First-principles data

Crystal  System  Theory  Remark  Result
O2* → 2 O* on PF3-precovered Rh(111) (3.0 PF3/nm²)  1.01 nm² cell  RPBE//rev-vdW-DF2  -  activation barrier from the adsorbed reactant 0.09 eV; reverse activation barrier from the separately adsorbed products 2.60 eV; energy of the transition state less that on the clean surface, both relative to the gas 0.08 eV
CH3CHO(a) → CH3CO(a) + H(a) on RuAl(110)-Al/Ru  -  optB88-vdW//rev-vdW-DF2  the same calculation in rev-vdW-DF2 missed its lab check  activation barrier from the adsorbed reactant 0.01 eV; energy of the transition state relative to the gas-phase reactant -1.46 eV
reaction Ir(acac)(CO)2* → Ir(acac)(CO)* + CO* on Ir(211) precovered with 1.6 acac per nm²  1.82 nm² cell, acac: acetylacetonate  RPBE//rev-vdW-DF2  the layer rearranges into a higher form than its reference, and a lower one may exist; the layer has a lower arrangement that the search missed; the search may have missed a lower arrangement of the layer; the top lies below the separated reactants or products  activation barrier from the adsorbed reactant -0.07 eV
reaction Ti(N(CH3)2)4* → Ti(CH3NCH2)(N(CH3)2)3* + H* on Si-terminated C54-TiSi2(111) precovered with 13.2 H per nm²  1.82 nm² cell  r2SCAN+rVV10//rev-vdW-DF2  the same calculation in rev-vdW-DF2 missed its lab check on clean surfaces' barriers; the surface itself rearranges; the layer rearranges into a lower form than its reference; the layer has a lower arrangement that the search missed; counts from the reactant's rearranged layer; the search may have missed a lower arrangement of the layer; may include a further rebuilding of the surface  activation barrier from the adsorbed reactant 1.11 eV
reaction TiF4* → TiF3* + F* on Al-terminated γ-TiAl(110) precovered with 6.6 C2H5 per nm²  1.37 nm² cell  rev-vdW-DF2  this method missed its lab check on clean surfaces' barriers; the surface itself rearranges; the layer rearranges into a higher form than its reference, and a lower one may exist; may include a further rebuilding of the surface  activation barrier from the adsorbed reactant 0.18 eV; energy of the transition state less that on the clean surface, both relative to the gas 1.50 eV
reaction Ni(CH3C(CH2)CH3)Cl* → NiCl* + CH3C(CH2)CH3* on Al-terminated Ni2Al3(10-11)  -  optB88-vdW//rev-vdW-DF2  the same calculation in rev-vdW-DF2 missed its lab check  activation barrier from the adsorbed reactant 0.62 eV
cleavage of CH3CH2CH2* into CH3CH2CH* and H* on Al/Cu-terminated η2-CuAl(001) (setting with b shortest and a longest)  -  rev-vdW-DF2  this method missed its lab check; the barrier may be too low, as DFT didn't follow the whole path  activation barrier from the adsorbed reactant 1.82 eV
surface reaction Si3H8_ad → SiH3SiHSiH3_ad + H_ad on Si-terminated MoSi2(112) (tetragonal phase) in the presence of 14.5 coadsorbed F per nm²  1.24 nm² cell  optB88-vdW//rev-vdW-DF2  the same calculation in rev-vdW-DF2 missed its lab check on clean surfaces' barriers; the surface itself rearranges; the layer rearranges into a lower form than its reference; the layer has a lower arrangement that the search missed; counts from the reactant's rearranged layer; may include a further rebuilding of the surface  activation barrier from the adsorbed reactant 1.29 eV
Si3H8* → SiH3SiH2SiH2* + H* over Si-terminated CoSi2(111) in the presence of 6.3 CH2CHCH2 per nm²  1.12 nm² cell  r2SCAN+rVV10//rev-vdW-DF2  the same calculation in rev-vdW-DF2 missed its lab check on clean surfaces' barriers; the surface itself rearranges; the barrier may be too high, as the path starts above the reactants' lowest state; the layer rearranges into a higher form than its reference, and a lower one may exist; the search may have missed a lower arrangement of the layer; a lower path may have been missed; only an estimate, as no saddle converged  activation barrier from the adsorbed reactant 1.58 eV
reaction HI* → H* + I* on Ru(0001) precovered with 1.9 (MeCp) per nm²  1.59 nm² cell  rev-vdW-DF2  this method missed its lab check on clean surfaces' barriers  activation barrier from the adsorbed reactant 0.20 eV; reverse activation barrier from the separately adsorbed products 2.62 eV
the reaction MoO2Cl2* → MoOCl2* + O* on Mo(110) precovered with 3.6 C2H5 per nm²  1.12 nm² cell  RPBE//rev-vdW-DF2  the layer rearranges into a higher form than its reference, and a lower one may exist; it may split as it lands; the top lies below the separated reactants or products  activation barrier from the adsorbed reactant -0.01 eV
surface reaction of Cu(1-dimethylamino-2-propoxide)2*, Cu(dmap)2* → Cu(CH3N(CH3)CH2CH(CH2)O)(dmap)* + H*, on Al-terminated θ-CuAl2(001) with 2.7 CH3CH(CH2)CH3 per nm² already adsorbed  1.83 nm² cell, dmap: 1-dimethylamino-2-propoxide  rev-vdW-DF2  this method missed its lab check on clean surfaces' barriers; the surface itself rearranges; the layer rearranges into a higher form than its reference, and a lower one may exist; the search may have missed a lower arrangement of the layer  activation barrier from the adsorbed reactant 1.77 eV
RhCl(CO)* → RhCl* + CO* over RhSi(011) in the MnP structure type (b < a < c), Si-terminated, carrying 15.2 Si/nm²  1.58 nm² cell  rev-vdW-DF2  this method missed its lab check on clean surfaces' barriers; an adsorbed state may be short-lived; the barrier may be too high, as the path starts above the reactants' lowest state  activation barrier from the adsorbed reactant 1.04 eV
SiH2I2(ads) → SiH2I(ads) + I(ads) on Si-terminated IrSi(011), axes b < a < c, at an Si precoverage of 7.6 nm⁻²  1.57 nm² cell  r2SCAN+rVV10//rev-vdW-DF2  the same calculation in rev-vdW-DF2 missed its lab check on clean surfaces' barriers; DFT didn't follow the whole path  activation barrier from the adsorbed reactant 0.11 eV; energy of the transition state relative to the gas-phase reactant -0.51 eV
reaction Al(CH3CH(CH2)CH3)2(dmap)* → Al(CH3CH(CH2)CH3)(dmap)* + CH3CH(CH2)CH3* on Al-terminated NiAl(100)  dmap: 1-dimethylamino-2-propoxide  r2SCAN+rVV10//rev-vdW-DF2  the same calculation in rev-vdW-DF2 missed its lab check  activation barrier from the adsorbed reactant 0.42 eV; energy of the transition state relative to the gas-phase reactant -2.35 eV
SiFN(CH3)2* → SiN(CH3)2* + F* on Si-terminated HfSi(210) (b < c < a)  -  rev-vdW-DF2  this method missed its lab check  activation barrier from the adsorbed reactant 0.55 eV
hydrogen loss from adsorbed CH3C(CH2)N (CH3C(CH2)N* → CH2C(CH2)N* + H*) on the Ni/Si-terminated NiSi(010) slab with bulk axes b < a < c  -  RPBE//rev-vdW-DF2  -  activation barrier from the adsorbed reactant 0.80 eV
the reaction MoCl5* → MoCl4* + Cl* on Si-terminated Mo3Si(110) precovered with 8.9 Si per nm²  1.35 nm² cell  r2SCAN+rVV10//rev-vdW-DF2  the same calculation in rev-vdW-DF2 missed its lab check on clean surfaces' barriers; it may split as it lands; further bonds break past the saddle  activation barrier from the adsorbed reactant 0.50 eV